Crystal, Symmetry, System, Functional, Remark, Result
tetragonal WO3, P4/ncc, "Al substituting for W, 1 in 8", DFT-r2SCAN, doubtful, energy of substitution 4.87 eV
SiBiTe3, "P-31m, No. 162", -, vdW-DF-C09, -, hole effective mass m_h* harmonically averaged over directions 0.222 m_e
Sc2Al3Ge2, "C2/m, No. 12", -, DFT-r2SCAN, -, mean atomic volume 17.6 Å³/atom
Ca2Pd3AuSi4, "P-4m2, No. 115", "In_{Au}, 1-in-4 replacement", DFT-r2SCAN, -, cell parameter a 4.237 Å; cell length c 9.948 Å; average distance from the impurity site to the 4 nearest atoms 2.625 Å; ΔV_atom/V_atom 0.774 %
Mg4YPt2, "P42/mnm, No. 136", "Mg_{Y} (q = 0), supercell size: 28 atoms", DFT-HSE06, -, density of states N(E) averaged over approximately E_F ± 0.4 eV 0.389 states/eV per atom
La8SbP3Te4, "R-3m, No. 166", -, DFT-PBEsol, -, density of states N(E) averaged over approximately E_F ± 0.4 eV 0.424 states/eV per atom
MoO3, "P1, No. 1", "v_{Mo} (q = 0) (site 3 of 4), supercell size: 32 atoms", DFT-PBEsol, doubtful, total spin magnetic moment of the cell 4 μ_B; largest local magnetic moment (spin contribution) 1.214 μ_B
Y4N2STe2, C2/m, "(110) surface, 11.1 Å film", HSEsol+SOC, -, calculated band gap 2.20 eV
Hf3Zr2VN6, "P4mm, No. 99", "Va_{N} (q = 0) (site 4 of 6), supercell size: 48 atoms", r2SCAN+rVV10, not the ground state; doubtful, total spin magnetic moment of the cell 8.52 μ_B
CdZnTe2, "P3m1, No. 156", "Te_{Zn} (q = 0), pure-element reservoirs, 36-atom supercell", DFT-HSE06, -, formation energy E_f 2.81 eV
FeAu4, I4/mmm, -, PET-OMat-S (machine-learned potential), -, mean atomic volume 16.9 Å³/atom
Ba2Au6ZnGa, "R-3m, No. 166", -, DFT-PBEsol, -, density of states N(E) averaged over approximately E_F ± 0.4 eV 0.406 states/eV per atom